DFT results

## Al1 Fe1 O4 Zn1 in Imma, no. 74, T = 600 K
r2SCAN+U results
cubic-to-harmonic force ratio in percent at classical thermal displacements: 20
percent of heat-carrying phonon scattering due to four-phonon processes: 7
coherence contribution to lattice thermal conductivity in percent: 7

## orthorhombic perovskite calcium iridate, T = 600 K
r2SCAN results
cubic-to-harmonic force ratio in percent at classical thermal displacements: 24
percent of heat-carrying phonon scattering due to four-phonon processes: 17
coherence contribution to lattice thermal conductivity in percent: 13

## MnPd2 in Pnma, at 300 K
r2SCAN results
cubic-to-harmonic force ratio in percent at classical thermal displacements: 18
percent of heat-carrying phonon scattering due to four-phonon processes: 7
coherence contribution to lattice thermal conductivity in percent: 6

## In3AsS3 in Cm, at 600 K
r2SCAN+rVV10 results
cubic-to-harmonic force ratio in percent at classical thermal displacements: 27
percent of heat-carrying phonon scattering due to four-phonon processes: 48
coherence contribution to lattice thermal conductivity in percent: 13